crystal & symmetry & case & functional & remark & Q (V_Hf mechanism, equilibrium, Hf-rich, from the most stable site) [eV] & activation energy for Hf-vacancy-mediated diffusion at equilibrium under B-rich conditions, referenced to the most stable site [eV] \\
\hline
hexagonal hafnium diboride (HfB$_{2}$) & P6/mmm & Ta solute, rich limits set by the pure elements or spontaneous vacancies, ignoring other compounds & PBEsol on r2SCAN geometries & the same calculation in r2SCAN missed its lab check; may not be converged with the cell's size; this route is in doubt & 12.22 & 8.98 \\